Calculated properties

ZrNbGa [P4/nmm], neutral Nb vacancy, 24-atom cell, from the pure elements by r2SCAN → formation energy 2.5 eV
RhSn2 [Fm-3m, No. 225], (311) slab, 11.4 Å film by HSE12s (remark: doubtful) → work function 4.7 eV
fluorite-type PtSn2, Ta replacing Sn, 1 in 16 by r2SCAN → density of states within about 0.4 eV of the Fermi level 0.352 states/eV per atom
Fe-langasite Ba3Fe3O14Si2Ta, neutral vacant Ba site, 46-atom cell by r2SCAN (remark: not the ground state) → mean outward shift of the defect site's first shell of neighbours 0.234 Å, largest shift of a host atom 0.611 Å
delta-AuSn [P63/mmc], Re substituting for Sn, 1 in 16 by HISS (remark: doubtful) → net spin moment of the cell 4.946 μB
AgGa2Pt [Pmc2_1, No. 26] by WC → calculated band gap 0.0 eV
SrLa3Pd4As4 [C2/m] by HSE06 → formation energy -1.4 eV/atom
fcc Tm by PBEsol → lattice constant a 5.013 Å, density 8.905 g/cm³, mean distance to the nearest neighbour 3.545 Å, shortest distance between two atoms 3.545 Å; vs experiment: Tm (P63/mmc): density = 9.32 g/cm³
CoGaRuZr [F-43m, No. 216], (110) slab, 10.8 Å film by HSE06 → calculated band gap 0.0 eV
Pd4PtTa2 [C2/m, No. 12] by r2SCAN+SOC → density of states within about 0.2 eV of the Fermi level 0.490 states/eV per atom
Co4Ni, (110) film, about 8 Å thick ({210} on the underlying cubic axes), with Fe for the outermost Co by PBEsol+DMFT → largest lasting moment of a d shell in the paramagnet 2.737 μB, largest instantaneous moment of a d shell 2.891 μB
AlHfRh [Pnma, No. 62] by PET-OMAD-S (machine-learned potential) → formation energy -0.8 eV/atom